1. LuSnSbO6 (P312): DFT (PBEsol) second-order elastic constant C<sub>33</sub> 175.6 GPa, second-order elastic constant C<sub>44</sub> 90.49 GPa, Voigt-Reuss-Hill Poisson ratio ν<sub>VRH</sub> 0.286, v<sub>L</sub> (polycrystal) 5.911 km s⁻¹, isotropic aggregate V<sub>S</sub> 3.233 km s⁻¹, θ<sub>D</sub>^el 459.9 K